Calculated properties

HSE gives AuCu$_{3}$Rb$_{4}$O$_{8}$ (Cm) a RbCuO$_{2}$–RbAuO$_{2}$ mixing energy (Cmcm endmembers as reference) of 4.657 meV per atom.

PBEsol+U+D3(BJ) gives Au$_{3}$CuRb$_{4}$O$_{8}$ (Cm) (remark: doubtful: it includes the strain energy of another functional's geometry) a RbCuO$_{2}$–RbAuO$_{2}$ mixing energy (Cmcm endmembers as reference) of 5.242 meV per atom.